With DLPNO-CCSD(T)/CBS//B3LYP-D4 plus ωB97M-V/SMD solvation with no outer waters, we obtain for the binding of Cl⁻ to [InCl(H₂O)₅]²⁺ in aqueous solution to form [InCl₂(H₂O)₄]⁺ and H₂O (remark: the same calculation in ωB97M-V/SMD missed its lab check; the method's mean absolute error on like measurements is 9.5 log units) a log10 K_assoc at T = 25 °C of 13.6.
With ωB97M-V/SMD//B3LYP-D4 with 12 explicit outer waters, we obtain for the ligand exchange [Pb(H₂O)₆]²⁺ + C₃H₂O₄²⁻ ⇄ [Pb(C₃H₂O₄)(H₂O)₃]⁰ + 3 H₂O in aqueous medium (ligand, in any protonation state: malonate) (remark: this method missed its lab check; the method's mean absolute error on like measurements is 1.8 log units) a log10 K_assoc at T = 25 °C of 5.6 and a standard Gibbs free energy change for the reaction at 25 °C of -32.0 kJ mol⁻¹.